With r2SCAN, we obtain for BaVO2(AsO4) (P21/c) a single-crystal elastic constant C44 of 36.8 GPa, a single-crystal elastic constant C55 of 36.5 GPa, a single-crystal elastic constant C66 of 28.0 GPa, a single-crystal elastic constant C15 of 2.7 GPa, a single-crystal elastic constant C25 of 0.9 GPa and a single-crystal elastic constant C35 of 0.7 GPa.
Calculations on C₂H₈AgN₂O₄Re (P1̄) with r2SCAN+rVV10 yield a single-crystal elastic constant C11 of 30.7 GPa, a single-crystal elastic constant C12 of 19.2 GPa, a single-crystal elastic constant C13 of 16.9 GPa, a single-crystal elastic constant C22 of 43.9 GPa, a single-crystal elastic constant C23 of 21.2 GPa and a single-crystal elastic constant C33 of 36.3 GPa.
Calculations on the bismuth indium sulfide Bi₃In₄S₁₀ (P1̄) with r2SCAN yield a single-crystal elastic constant C24 of -9.1 GPa, a single-crystal elastic constant C25 of 0.1 GPa, a single-crystal elastic constant C26 of 0.0 GPa, a single-crystal elastic constant C34 of 12.3 GPa, a single-crystal elastic constant C35 of 0.1 GPa and a single-crystal elastic constant C36 of -0.2 GPa.
Calculations on ZnAu2F8 (P21/c) with r2SCAN yield a single-crystal elastic constant C46 of 0.8 GPa.
Calculations on Sn(PO₄)F (Pnma) with r2SCAN yield a single-crystal elastic constant C44 of 18.0 GPa, a single-crystal elastic constant C55 of 42.7 GPa and a single-crystal elastic constant C66 of 33.7 GPa.
With r2SCAN, we obtain for CuSn2 (Fm-3m) a single-crystal elastic constant C11 of 114 GPa, a single-crystal elastic constant C12 of 51.5 GPa and a single-crystal elastic constant C44 of 6.1 GPa.
With r2SCAN, we obtain for intermetallic Sr₃In₈Ga₃ (Immm) a single-crystal elastic constant C44 of 20.3 GPa, a single-crystal elastic constant C55 of 21.9 GPa and a single-crystal elastic constant C66 of 19.0 GPa.
With r2SCAN, we obtain for the vanadium iron arsenide V₃FeAs₄ (Pm) a single-crystal elastic constant C46 of -6.9 GPa.
With r2SCAN, we obtain for intermetallic Ag₄AuIn (Cmmm) a single-crystal elastic constant C11 of 124 GPa, a single-crystal elastic constant C12 of 88.8 GPa, a single-crystal elastic constant C13 of 99.0 GPa, a single-crystal elastic constant C22 of 118 GPa, a single-crystal elastic constant C23 of 92.2 GPa and a single-crystal elastic constant C33 of 125 GPa.
With r2SCAN, we obtain for the yttrium magnesium copper germanide Y₃Mg₃CuGe₂ (P6̄2m) a single-crystal elastic constant C11 of 133 GPa, a single-crystal elastic constant C12 of 27.0 GPa, a single-crystal elastic constant C13 of 53.2 GPa, a single-crystal elastic constant C33 of 116 GPa and a single-crystal elastic constant C44 of 73.4 GPa.
Calculations on C₅H₁₀CuO₆ (P2₁) with r2SCAN+rVV10 yield a single-crystal elastic constant C44 of 7.0 GPa, a single-crystal elastic constant C55 of 12.0 GPa, a single-crystal elastic constant C66 of 14.5 GPa, a single-crystal elastic constant C15 of -1.0 GPa, a single-crystal elastic constant C25 of 3.3 GPa and a single-crystal elastic constant C35 of 5.4 GPa.
Calculations on Sc₅Cl₈ (pentascandium octachloride) (C2/m) with r2SCAN+rVV10 yield a single-crystal elastic constant C11 of 37.9 GPa, a single-crystal elastic constant C12 of 15.9 GPa, a single-crystal elastic constant C13 of 18.7 GPa, a single-crystal elastic constant C22 of 87.2 GPa, a single-crystal elastic constant C23 of 18.4 GPa and a single-crystal elastic constant C33 of 39.9 GPa.
With r2SCAN, we obtain for intermetallic NiPt₆Al (Fmmm) a single-crystal elastic constant C11 of 423 GPa, a single-crystal elastic constant C12 of 170 GPa, a single-crystal elastic constant C13 of 177 GPa, a single-crystal elastic constant C22 of 298 GPa, a single-crystal elastic constant C23 of 257 GPa and a single-crystal elastic constant C33 of 272 GPa.
With r2SCAN, we obtain for intermetallic FeNi₄Cu₂ (C2/m) a single-crystal elastic constant C46 of -1.1 GPa.
With r2SCAN, we obtain for Ba₂CaCu₂ZnO₆ (P4/mmm) a single-crystal elastic constant C11 of 195 GPa, a single-crystal elastic constant C12 of 84.6 GPa, a single-crystal elastic constant C13 of 38.7 GPa, a single-crystal elastic constant C33 of 124 GPa, a single-crystal elastic constant C44 of 14.2 GPa and a single-crystal elastic constant C66 of 70.6 GPa.
Calculations on KDyP₄O₁₂ (C2/c) with r2SCAN yield a single-crystal elastic constant C11 of 97.9 GPa, a single-crystal elastic constant C12 of 2.2 GPa, a single-crystal elastic constant C13 of 15.4 GPa, a single-crystal elastic constant C22 of 66.4 GPa, a single-crystal elastic constant C23 of 26.2 GPa and a single-crystal elastic constant C33 of 110 GPa.